First-principles data

Within r2SCAN meta-GGA, Rh₉Ti₅ (P1̄) is found to have a volume of 14.4 Å³/atom.
Within r2SCAN meta-GGA, ClF₃Sr₂ (P3̄m1) is found to have a density of 4.24 g/cm³, an energy above competing phases of 63 meV/atom and a cohesive energy of 5.12 eV/atom.